Calculated properties

TiNi9Al2 (P4/mmm) by DFT (r2SCAN) -> states at the Fermi level 0.61 per eV per atom
NiIrZn (#12) by DFT (r2SCAN) -> states at the Fermi level 0.59 per eV per atom
NbW₃Mo₆ (#11) by DFT (r2SCAN) -> states at the Fermi level 0.51 per eV per atom
Sc₃IrGa₃Si₂ (#189) by DFT (r2SCAN) -> states at the Fermi level 0.24 per eV per atom
FeCu₆Zn₃ (#11) by DFT (r2SCAN) -> states at the Fermi level 0.34 per eV per atom
Y₃Ni₂In₃ (#189) by DFT (r2SCAN) -> states at the Fermi level 0.64 per eV per atom
Sc3HfPt4 (Pmmm) by DFT (r2SCAN) -> states at the Fermi level 0.61 per eV per atom
CuNiS2 (Pmn21) by DFT (r2SCAN) -> states at the Fermi level 0.37 per eV per atom
Y₆Ir₅Pd (#71) by DFT (r2SCAN) -> states at the Fermi level 0.36 per eV per atom
BaCa2MgRh (P4/mmm) by DFT (r2SCAN) -> states at the Fermi level 0.74 per eV per atom
CaIr₂Si₂ (#129) by DFT (r2SCAN) -> states at the Fermi level 0.41 per eV per atom
Sr₆Pt₂Ag (#162) by DFT (r2SCAN) -> states at the Fermi level 0.54 per eV per atom
V₄Cr₂Ga (#166) by DFT (r2SCAN) -> states at the Fermi level 1.20 per eV per atom
YNi2P2 (I4/mmm) by DFT (r2SCAN) -> states at the Fermi level 0.30 per eV per atom
CoNi₁₅ (#123) by DFT (r2SCAN) -> states at the Fermi level 1.09 per eV per atom
Y₆CuAl₂ (#136) by DFT (r2SCAN) -> states at the Fermi level 0.91 per eV per atom